| compound | symmetry | system | functional | remark | result |
|---|---|---|---|---|---|
| Li3AsO4 | P-43n | +3% biaxial strain in the (001) plane | PBEsol | - | hole effective mass (harmonic mean over directions) 1.835 m_0; median photon energy of the optical transitions 9.457 eV; E_strain 6.951 meV/atom; average of the two in-plane principal stresses (tension taken as positive) 3.830 GPa |
| Mn4Fe2PbSn | P-4m2 | - | SevenNet-l3i5 (machine-learned potential) | not the ground state; doubtful: it relaxed to a cell whose proportions differ from the given one's by over 8% | C44 76.43 GPa; polycrystalline Poisson's ratio ν (Hill average) 0.286 |
| In4GaP4As | I-4m2 | - | r2SCAN | without LO-TO splitting | highest optical phonon frequency at Γ 342 1/cm |
| LaY5IrSe2 | Amm2 | - | r2SCAN | - | near-Fermi-level density of states (DOS, window half-width ≈ 0.2 eV) 0.795 states/eV per atom |
| Li8SnGeO8 | Amm2 | [010]–[001] shear strain: +4.5% | mBJ | - | CBM effective mass 0.79 m_0 |
| GaIn3N2Sb2 | Pm | +1.2% uniaxial strain along [001] | WC | doubtful: the average over energy may be far from the value at the Fermi level itself, and can even change the other way | near-Fermi-level density of states (DOS, window half-width ≈ 0.2 eV) 0.310 states/eV per atom |
| Sr2HfZrSb4 | P2/m | in the Ca2HfZrSb4 lattice | HSE06 | - | theoretical electronic band gap 0.00 eV |
| Rh2CoAl3 | P4/mmm | - | r2SCAN | - | magnetization M 0.08 μB/atom |